When ordered Sn₀.₄Ge₀.₂Si₀.₄ (#12) is calculated with MACE-MPA-0 (machine-learned potential), the frequency of the lowest Γ-point optical mode (negative values denote imaginary frequencies) is 43.60 cm⁻¹.
We ran r²SCAN on an Au-on-Co substitution (Au_Co) in L12 VCo₃ (substituted fraction x = 1/24) and found that its mean density of states in a window of roughly ±0.4 eV centred on EF is 0.815 states/eV per atom.
We ran r²SCAN on a Hf-on-Sc substitution (Hf_Sc) in Sc₂SnAs (#166) (substituted fraction x = 1/14) and found that its unit cell dimension a is 3.785 Å, its cell parameter along the c axis is 21.90 Å, its mean distance between the dopant and its 3 nearest neighbours is 2.633 Å and its ΔV/V (per-atom volumes) is -0.392 %.
When a film with its surfaces parallel to the (110) planes of TiRuRhZn (roughly 9 Å in thickness, outermost Rh sites occupied by Ir) is calculated with HSE, the mean density of states in a window of roughly ±0.2 eV centred on EF is 0.443 states/eV per atom.
When ScBiS₃ (#11) is calculated with HISS+SOC, the theoretical band gap is 1.8 eV.
When S substituting for C (site 6 of 6) in Ge3Si5C6 (P1) (1 in 12) is calculated with HSE (remark: doubtful: the cell isn't fully relaxed), the mean density of states in a window of roughly ±0.4 eV centred on EF is 0.101 states/eV per atom.
When a neutral Se vacancy (V_Se) (site 2 of 2) in Zn₆S₃Se₂Te (#156) (supercell of 36 atoms) is calculated with HSE, the theoretical widest band gap in the vicinity of the Fermi level is 1.186 eV and the theoretical energy gap between occupied and unoccupied states is 1.186 eV.
We ran SOGGA on CGeSi₃ (#44) and found that its mean density of states in a window of roughly ±0.4 eV centred on EF is 0.093 states/eV per atom.